We ran SevenNet-0 (machine-learned potential) on rock-salt titanium nitride (0 0 1) (t_film = 18.9 Å) and found that its γ_surf is 1.43 J m⁻².

We ran PET-OMat-S+D3(BJ) (machine-learned potential) on the (110) surface of CuAlTe2 (I-42d) (4.2 Å film) and found that its γ_surf is 0.50 J m⁻².